| crystal | symmetry | case | functional | e²qQ/h for ⁶⁹Ga [MHz] | ηQ | integrated spin magnetization in the atom's Voronoi volume [electrons] | spin-up minus spin-down s occupation in the atom's PAW sphere [electrons] | spin-up minus spin-down p occupation in the atom's PAW sphere [electrons] | d-orbital spin population in the atom's PAW sphere [electrons] |
|---|---|---|---|---|---|---|---|---|---|
| wurtzite GaN | P63mc | F on N's site next to Mn on Ga's site, charge +1, spin 5/2, about Cs symmetry, nucleus: Ga with 4 N at 1.91 to 1.97 Å, 3.2 Å from the atom with the most spin, mean of 2 alike | hybrid DFT (HSE06) | 9.25 | 0.77 | 0.008 | 0.003 | 0.003 | 0.002 |